* NiCu3Ru5 [Imm2]: PET-OMat-S (machine-learned potential) VRH shear modulus G 98.65 GPa, Hill Young's modulus E<sub>H</sub> 256.9 GPa, frequency of the highest optical mode at Γ in the computed cell 245.4 1/cm, mixing energy relative to NiCu<sub>8</sub> and NiRu<sub>8</sub> in the I4/mmm structure 109.5 meV atom⁻¹, Poisson's ratio (Hill) 0.302, longitudinal sound speed in the polycrystalline material 5.683 km/s
* Pd<sub>5</sub>Zn<sub>2</sub>Si [Pbam]: PET-OMAD-S (machine-learned potential) VRH shear modulus G 58.67 GPa, Hill Young's modulus E<sub>H</sub> 157.6 GPa, Poisson's ratio (Hill) 0.344, longitudinal sound speed in the polycrystalline material 4.873 km/s, S-wave velocity of the polycrystalline material 2.379 km/s, elastic-constant Debye temperature T<sub>D</sub> 331.4 K
* Ca<sub>2</sub>WO<sub>5</sub> [C2]: PBEsol VRH shear modulus G 31.15 GPa, Hill Young's modulus E<sub>H</sub> 83.45 GPa, Poisson's ratio (Hill) 0.340, longitudinal sound speed in the polycrystalline material 5.158 km/s, S-wave velocity of the polycrystalline material 2.541 km/s
* MnCo<sub>5</sub>Ga<sub>6</sub> [Immm]: MACE-MPA-0 (machine-learned potential) VRH shear modulus G 62.88 GPa, Hill Young's modulus E<sub>H</sub> 165.7 GPa, Poisson's ratio (Hill) 0.317, longitudinal sound speed in the polycrystalline material 5.203 km/s, S-wave velocity of the polycrystalline material 2.691 km/s, elastic-constant Debye temperature T<sub>D</sub> 389.2 K
* Pt<sub>2</sub>GeBi [Pbcm]: PET-MAD-S 1.6 (machine-learned potential) VRH shear modulus G 28.69 GPa, Hill Young's modulus E<sub>H</sub> 79.69 GPa, Poisson's ratio (Hill) 0.389, longitudinal sound speed in the polycrystalline material 3.364 km/s, S-wave velocity of the polycrystalline material 1.436 km/s, elastic-constant Debye temperature T<sub>D</sub> 177.9 K
* Sc<sub>3</sub>ZnAl<sub>2</sub> [P4/mmm]: SevenNet-l3i5 (machine-learned potential) (remark: doubtful: it relaxed to a cell whose proportions differ from the given one's by over 8%) VRH shear modulus G 26.07 GPa, Hill Young's modulus E<sub>H</sub> 70.51 GPa, stiffness matrix element C11 107.7 GPa, stiffness matrix element C12 55.23 GPa, stiffness matrix element C13 75.18 GPa, stiffness matrix element C33 89.55 GPa
* In4AlN5 [I-4m2]: MACE-MPA-0 (machine-learned potential) VRH shear modulus G 54.68 GPa, Hill Young's modulus E<sub>H</sub> 143.6 GPa, stiffness matrix element C11 214.9 GPa, stiffness matrix element C12 55.55 GPa, stiffness matrix element C13 109.0 GPa, stiffness matrix element C33 174.4 GPa
* Mg3RhAg2 [P4/mmm]: PET-MAD-S 1.6 (machine-learned potential) VRH shear modulus G 42.05 GPa, Hill Young's modulus E<sub>H</sub> 106.9 GPa, stiffness matrix element C11 124.4 GPa, stiffness matrix element C12 55.19 GPa, stiffness matrix element C13 63.82 GPa, stiffness matrix element C33 91.45 GPa
* ZrTi<sub>5</sub>Pt<sub>4</sub>Ni<sub>2</sub> [Pm]: MACE-MPA-0 (machine-learned potential) VRH shear modulus G 36.61 GPa, Hill Young's modulus E<sub>H</sub> 101.6 GPa, frequency of the highest optical mode at Γ in the computed cell 235.4 1/cm, Poisson's ratio (Hill) 0.387, longitudinal sound speed in the polycrystalline material 4.339 km/s, S-wave velocity of the polycrystalline material 1.860 km/s
* BaInAgSSe<sub>2</sub> [Cmcm]: PBEsol VRH shear modulus G 13.52 GPa, Hill Young's modulus E<sub>H</sub> 37.22 GPa, frequency of the highest optical mode at Γ in the computed cell 256.6 1/cm, Poisson's ratio (Hill) 0.377, longitudinal sound speed in the polycrystalline material 3.299 km/s, S-wave velocity of the polycrystalline material 1.468 km/s
* Mn<sub>4</sub>Cr<sub>3</sub>Ru [Pmmm]: r2SCAN (remark: doubtful: the cell is unstable against strain in DFT) VRH shear modulus G 81.09 GPa, Hill Young's modulus E<sub>H</sub> 193.9 GPa, Poisson's ratio (Hill) 0.196, longitudinal sound speed in the polycrystalline material 5.478 km/s, S-wave velocity of the polycrystalline material 3.369 km/s, elastic-constant Debye temperature T<sub>D</sub> 460.9 K
* Ta<sub>4</sub>Pt<sub>4</sub>Al<sub>3</sub>In [P-43m]: PBEsol VRH shear modulus G 81.35 GPa, Hill Young's modulus E<sub>H</sub> 213.0 GPa, frequency of the highest optical mode at Γ in the computed cell 315.6 1/cm, mixing energy relative to TaPtAl and TaPtIn in the F-43m structure 3.258 meV atom⁻¹, Poisson's ratio (Hill) 0.309, longitudinal sound speed in the polycrystalline material 4.813 km/s
* Ag<sub>2</sub>Cu<sub>7</sub>Al<sub>3</sub> [Imm2]: PET-MAD-S 1.6 (machine-learned potential) VRH shear modulus G 46.34 GPa, Hill Young's modulus E<sub>H</sub> 123.7 GPa, Poisson's ratio (Hill) 0.335, longitudinal sound speed in the polycrystalline material 4.880 km/s, S-wave velocity of the polycrystalline material 2.432 km/s, elastic-constant Debye temperature T<sub>D</sub> 344.7 K
* Fe2ZnAl [I-4m2]: PET-OMat-S (machine-learned potential) VRH shear modulus G 49.34 GPa, Hill Young's modulus E<sub>H</sub> 131.7 GPa, stiffness matrix element C11 162.0 GPa, stiffness matrix element C12 138.1 GPa, stiffness matrix element C13 106.1 GPa, stiffness matrix element C33 174.9 GPa
* Cs<sub>2</sub>LaBiSe<sub>4</sub> [P2/m]: SevenNet-0 (machine-learned potential) VRH shear modulus G 13.87 GPa, Hill Young's modulus E<sub>H</sub> 36.14 GPa, Poisson's ratio (Hill) 0.303, longitudinal sound speed in the polycrystalline material 3.034 km/s, S-wave velocity of the polycrystalline material 1.613 km/s, elastic-constant Debye temperature T<sub>D</sub> 162.2 K
* Ti<sub>2</sub>B [C2/m]: SevenNet-l3i5 (machine-learned potential) VRH shear modulus G 66.69 GPa, Hill Young's modulus E<sub>H</sub> 174.0 GPa, Poisson's ratio (Hill) 0.305, longitudinal sound speed in the polycrystalline material 7.244 km/s, S-wave velocity of the polycrystalline material 3.839 km/s, elastic-constant Debye temperature T<sub>D</sub> 542.8 K